DFT results

At the r²SCAN level, magnesium titanate (Cmc2₁, #36) (remark: doubtful: two programs disagree under PBEsol) shows a lowest optical phonon at the zone centre (negative if imaginary) of 67.31 cm⁻¹.
According to PBEsol, MgSc₂Zr (P4mm, #99) has a lowest optical phonon at the zone centre (negative if imaginary) of 115.5 cm⁻¹, a resistivity from phonons at 300 K (in the basal plane) of 47.39 μΩ cm, a resistivity from phonons at 300 K (along c) of 103.1 μΩ cm, an electron-phonon coupling constant λ of 0.329 and an electrons' mean free path at 300 K of 3.537 nm.
At the PET-MAD-S 1.6+D3(BJ) (machine-learned potential) level, Zr₃S₂Se₄ (P3̄m1, #164) shows a lowest optical phonon at the zone centre (negative if imaginary) of 21.30 cm⁻¹.
According to HSE06, Hf2N2S (I4/mmm) has a lowest optical phonon at the zone centre (negative if imaginary) of 32.12 cm⁻¹.
According to HISS, Pd₃Zn (Pm3̄m, #221) has a lowest optical phonon at the zone centre (negative if imaginary) of 133.7 cm⁻¹.
According to PBEsol, HfPdCuGe2 (I-4m2) has a lowest optical phonon at the zone centre (negative if imaginary) of 88.49 cm⁻¹.
According to HSE06, ScCuS₂ (R3̄m, #166) has a lowest optical phonon at the zone centre (negative if imaginary) of 79.58 cm⁻¹.
At the PET-OMAD-S (machine-learned potential) level, Au3Ag2In (P-6m2) shows a lowest optical phonon at the zone centre (negative if imaginary) of 25.02 cm⁻¹.
According to PET-OMAD-S (machine-learned potential), InB₃N₃As (P3m1, #156) has a lowest optical phonon at the zone centre (negative if imaginary) of 10.43 cm⁻¹.
At the r²SCAN level, TiVSn₂O₈ (Immm, #71) shows a lowest optical phonon at the zone centre (negative if imaginary) of -42.83 cm⁻¹.
At the HSE06 level, ruthenium monosilicide (Pnma, #62) (on the lattice of NiSi) shows a lowest optical phonon at the zone centre (negative if imaginary) of 138.3 cm⁻¹.
At the r²SCAN level, IrPTe (P2₁3, #198) shows a lowest optical phonon at the zone centre (negative if imaginary) of 111.3 cm⁻¹, a mean lattice thermal conductivity at 300 K of 36.11 W/(m K) and a mean lattice thermal conductivity at 300 K with a single isotope of each element of 38.72 W/(m K).
At the PBEsol level, CdB₂ZrS₃O₃ (P1, #1) shows a lowest optical phonon at the zone centre (negative if imaginary) of 64.11 cm⁻¹, a mean electronic relative permittivity of 5.238 and a long-wavelength refractive index (mean over directions) of 2.289.
At the HSE06 level, ScZrN2 (P4/mmm) (-1% uniaxial strain along [110]) shows a lowest optical phonon at the zone centre (negative if imaginary) of 248.6 cm⁻¹.
According to PET-OMAD-S+D3(BJ) (machine-learned potential), indium monoselenide (R3̄m, #166) has a lowest optical phonon at the zone centre (negative if imaginary) of 25.07 cm⁻¹.
At the GFN1-xTB (tight binding) level, In₄GaP₄Bi (Imm2, #44) shows a lowest optical phonon at the zone centre (negative if imaginary) of 16.51 cm⁻¹.
According to PBEsol, Cd₂Mg₂SeTe₃ (R3m, #160) has a lowest optical phonon at the zone centre (negative if imaginary) of 24.71 cm⁻¹.
According to rVV10, Pb₂SnBr₆ (R3̄m, #166) (at 3 GPa) has a lowest optical phonon at the zone centre (negative if imaginary) of 26.91 cm⁻¹.
According to PET-OMat-S (machine-learned potential), In₃GaSeS₃ (Pm, #6) (-3% biaxial strain in the (001) plane) has a lowest optical phonon at the zone centre (negative if imaginary) of 30.57 cm⁻¹.
According to LDA, alpha-tin monosulfide has a lowest optical phonon at the zone centre (negative if imaginary) of 43.75 cm⁻¹.
At the HSE06+D3 level, Y₂H₂ClI₃ (P3m1, #156) shows a lowest optical phonon at the zone centre (negative if imaginary) of 11.53 cm⁻¹.
At the HSE06 level, Mg₃ZnS₃Te (R3m, #160) shows a lowest optical phonon at the zone centre (negative if imaginary) of 81.86 cm⁻¹.
According to PBEsol, Mg2In2O5 (R3m) (+3% uniaxial strain along [0001]) has a lowest optical phonon at the zone centre (negative if imaginary) of 61.54 cm⁻¹, a mean electronic relative permittivity of 4.107, a long-wavelength refractive index (mean over directions) of 2.027 and a birefringence (extraordinary less ordinary index) of -0.048.
At the HSE06 level, InGa₃PSb₂As (Pmm2, #25) shows a lowest optical phonon at the zone centre (negative if imaginary) of 57.78 cm⁻¹.